Computed values

At the RPBE on rescaled rev-vdW-DF2 geometries level, the Pd_Ni defect 0.7 Å beneath the Si-terminated (111) surface of NiSi2 (remark: the same calculation in rev-vdW-DF2 missed its lab check on pure metals) shows an energy to replace one nickel atom with palladium, using solid palladium and ferromagnetic solid nickel as reservoirs of 0.40 eV and an impurity segregation energy, E(this site) − E(same site type 3.8 Å deep) of -0.21 eV.
According to rev-vdW-DF2, the reaction (CH3)3CNH2* → CH3C(CH2)(CH3)NH2* + H* on Mo(110) precovered with 1.7 C6H6 per nm² (1.75 nm² cell) has a C-H separation at the saddle point for the dissociating bond of 1.51 angstrom, an absolute value of the transition-state imaginary frequency, frozen slab of 1112 cm-1, a net Bader charge on the adsorbate in the activated complex of -0.38 e and a zero-point energy correction to the forward activation energy of -0.17 eV.
According to PBEsol on HSE06 geometries, a complex of calcium at the gallium position and phosphorus at the nitrogen position in alpha-gallium nitride (charge 0, spin 1/2, about C3v symmetry, nucleus: N with 3 Ga at 1.88 to 1.91 Å and 1 Ca at 2.18 Å, 3.56 Å from the atom with the most spin, mean of 3 alike) has a ¹⁴N isotropic hyperfine coupling constant of 0.80 MHz, a dipolar hyperfine coupling T of ¹⁴N (A∥ = A_iso + 2T) of 1.46 MHz, a C_Q(¹⁴N) of -2.80 MHz and a net spin within the atom's Voronoi cell of 0.028 electrons.
According to DD-r2SCAN, a complex of beryllium at the indium position and a phosphorus antisite on the indium site in zinc blende indium phosphide in #216 (lowest formation energy configuration for each q) has a charge-state transition level (+1/0) referenced to the VBM of 1.11 eV, a d(E_T − E_V)/dp, +1/0 level of 17 meV/GPa and a pressure coefficient of E_C − ε(+1/0) of 71 meV/GPa.
According to rev-vdW-DF2, the band of the Si-H stretch of SiH bonded to three Si (one mode per cell) beside the reacting site before the step SiH3CH3(g) → SiH2CH3* + H* (at two bonded surface atoms (bare Si and bare Si)) on otherwise H-covered Si(110) (1.3 nm² cell) has a mean length of the bonds involved in the stretch of 1.506 angstrom.
According to DFT (PBEsol), one Pd adatom at the triangular-microfaceted B step of the Pt(111) surface (remark: the same calculation in r2SCAN+rVV10 missed its lab check on metal adatoms) has an atomic adsorption energy at the ascending step edge, relative to the free atom (negative if bound) of -4.272 eV.
According to HSE06 hybrid DFT, a regular Ge-Ge bond near the interface of nitrided GeO2 on Ge(001) (1.1 Å into the Ge from interface 2, at a site bonded to 3 Ge + 1 N) (remark: one site in one model; a metastable level; its rebonding leaves an atom further out short of a bond; this method missed its lab check; includes rebonding) has a ΔQ (+2/+1) of 8.0 amu^½ Å.
At the r2SCAN ΔSCF on r2SCAN+rVV10 geometries level, a surface Al atom (bonded to 8 Al, and to O of the adsorbate; level with the adsorbate-free surface's top heavy atom; one of 2 alike) beside reacted dicobalt hexacarbonyl tert-butylacetylene (rearranged) on bare Al(111) (coverage 0.91 per nm²) (remark: its lab check passed, but had no case like this; other products may be lower) shows a BE(Al 2p3/2) relative to the Fermi edge with single-line experimental calibration of 73.09 eV, an Al 2p3/2 BE shift from the substrate signal of 0.44 eV, an initial-state contribution to the Al 2p3/2 core-level shift relative to the substrate peak of 0.35 eV and a final-state term of ΔE_B(Al 2p3/2) relative to the substrate peak of 0.09 eV.